Computed values

Compound  Space group  Case  Functional  Result
Y2TeS2  Pnma, #62  -  HSE06  magnetization M 0.00 μB/atom
Mg2NiTa2O8  C2/c, #15  -  r2SCAN+U  volumetric mass density 6.96 g cm⁻³; E_compound − E_competing phases 28 meV/atom
CeZr7O16  P-4m2, #115  -  r2SCAN  atomic volume 11.6 Å3/atom
WRh  Pmma  -  G0W0 from r2SCAN  inelastic lifetime τ of 2 eV electrons in the G0W0 approximation 9.7 fs; G0W0 electron inelastic scattering length at 2 eV 4.0 nm; G0W0 electron inelastic scattering length at 5 eV 1.6 nm; G0W0 quasiparticle lifetime of holes 2 eV below the Fermi level 7.0 fs; inelastic scattering length of holes at 2 eV in the G0W0 approximation 2.2 nm
AcN  P63mc, #186  -  r2SCAN  bulk modulus B_0 80 GPa
In3GaP4  P-43m, #215  -  an optimally tuned hybrid (PBE-based)  SR exact-exchange weight from optimal tuning 21.8 %; spatial spread of the Wannier orbital on which the hybrid functional is tuned 3.61 Å²
Al2SnO4  Ama2, #40  gap: HSE06, wavelength: 589, thickness: 500  an independent-particle absorption spectrum (r2SCAN, shifted to HSE06's gap)  calculated blueshift of the optical absorption onset from the electronic band gap 0.05 eV; index of refraction n for 589 nm light 1.89; birefringence at 589 nm 0.103
YSc(BO3)2  R-3  -  HSE06  magnetization M 0.00 μB/atom